Simulation summary

## amorphous In-Ga-Zn oxide (In:Ga:Zn = 2:3:1), Ga atom (with a share of the trapped electrons; neighbours O at 1.93, 1.97, 2.04 and 2.25 Å; nearest metal Ga at 2.38 Å; 4.48 Å from the defect) at interstitial H (charge -1; as a hydroxyl; nearest metals Ga at 2.1 Å, Ga at 2.3 Å, In at 2.4 Å, Zn at 2.7 Å and Zn at 3.2 Å)
r2SCAN meta-GGA results
remark: not checked against measurements; a learned potential made the glass; the structure isn't a minimum in HSE06; metals trap two of the electrons, and in HSE06 such forms are almost never as stable as charge +1; without the cell's charged background, about 0.2 eV higher per unit of positive charge; with the core hole its sign may differ
initial-state Ga 1s core-level binding energy shift relative to the Ga average in the defect-free film: -0.02 eV
change in the atom's initial-state Ga 1s binding energy on introducing the defect: -0.56 eV

## amorphous gallium-zinc oxide (5:1 Ga:Zn), Ga atom (neighbours O at 1.89, 1.95, 1.95, 1.99 and 2.02 Å; nearest metal Ga at 2.92 Å; 1.82 Å from the defect) at an O vacancy (charge +2; the missing O was bonded to 3 Ga; nearest metals Ga at 1.8 Å, Ga at 1.9 Å, Ga at 2.6 Å, Ga at 3.2 Å and Ga at 3.3 Å)
r2SCAN meta-GGA results
remark: not checked against measurements; a learned potential made the glass; includes a lasting rearrangement of the glass; without the cell's charged background, about 0.2 eV higher per unit of positive charge; with the core hole its sign may differ
initial-state Ga 1s core-level binding energy shift relative to the Ga average in the defect-free film: 0.43 eV
change in the atom's initial-state Ga 1s binding energy on introducing the defect: 0.58 eV

## amorphous In-Ga oxide (In:Ga = 1:5), Ga atom (bonded to 4 O; 3.32 Å from the defect) at an O vacancy holding one H (charge -1; as H on metal; the missing O was bonded to 1 In and 2 Ga; nearest metals Ga at 1.8 Å, In at 2.1 Å, Ga at 2.1 Å, Ga at 3.4 Å and Ga at 3.6 Å)
r2SCAN meta-GGA results
remark: not checked against measurements; a learned potential made the glass; metals trap two of the electrons, and in HSE06 such forms are almost never as stable as charge +1; without the cell's charged background, about 0.2 eV higher per unit of positive charge; with the core hole its sign may differ
initial-state Ga 1s core-level binding energy shift relative to the Ga average in the defect-free film: -0.23 eV
change in the atom's initial-state Ga 1s binding energy on introducing the defect: -0.11 eV

## amorphous In-Ga-Zn oxide (In:Ga:Zn = 1:4:1), Ga atom (bonded to 5 O; 3.79 Å from the defect) at interstitial H (charge +1; as a hydroxyl; nearest metals Ga at 2.5 Å, Ga at 2.6 Å, Ga at 2.6 Å, Ga at 3.1 Å and Ga at 3.2 Å)
r2SCAN meta-GGA results
remark: not checked against measurements; a learned potential made the glass; without the cell's charged background, about 0.2 eV higher per unit of positive charge; with the core hole its sign may differ
initial-state Ga 1s core-level binding energy shift relative to the Ga average in the defect-free film: -0.01 eV
change in the atom's initial-state Ga 1s binding energy on introducing the defect: 0.06 eV

## amorphous gallium-zinc oxide (2:1 Ga:Zn), Ga atom (bonded to 4 O; 2.94 Å from the defect) at an O vacancy holding one H (charge -1; as H on metal; the missing O was bonded to 2 Ga and 1 Zn; nearest metals Ga at 1.4 Å, Zn at 1.8 Å, Ga at 2.2 Å, Ga at 3.1 Å and Ga at 3.2 Å)
r2SCAN meta-GGA results
remark: not checked against measurements; a learned potential made the glass; metals trap two of the electrons; without the cell's charged background, about 0.2 eV higher per unit of positive charge; with the core hole its sign may differ
initial-state Ga 1s core-level binding energy shift relative to the Ga average in the defect-free film: 0.59 eV
change in the atom's initial-state Ga 1s binding energy on introducing the defect: 0.22 eV

## am-Ga2O3, Ga atom (bonded to 4 O; 3.94 Å from the defect) at interstitial H (charge -1; as a hydroxyl; nearest metals Ga at 2.4 Å, Ga at 2.5 Å, Ga at 2.7 Å, Ga at 2.9 Å and Ga at 3.2 Å)
r2SCAN meta-GGA results
remark: not checked against measurements; a learned potential made the glass; metals trap two of the electrons; includes a lasting rearrangement of the glass; without the cell's charged background, about 0.2 eV higher per unit of positive charge; with the core hole its sign may differ
initial-state Ga 1s core-level binding energy shift relative to the Ga average in the defect-free film: 0.04 eV
change in the atom's initial-state Ga 1s binding energy on introducing the defect: 0.10 eV